First-principles data

Task: estimate the r2SCAN result for rocksalt LuS (Fm-3m, No. 225).
Answer: density of electronic states g(E) within roughly 0.2 eV on either side of the Fermi level 0.401 states/eV per atom, avg. Fermi velocity v_F 9.733 10⁵ m/s, G_Hill 51.57 GPa, Hill-averaged Young's modulus 134.0 GPa, elastic constant C11 280.1 GPa and elastic constant C12 27.02 GPa

Q: What does PBE give for D03 Cu₃Al?
A: The density of electronic states g(E) within roughly 0.2 eV on either side of the Fermi level is 0.277 states/eV per atom and the avg. Fermi velocity v_F is 11.64 10⁵ m/s.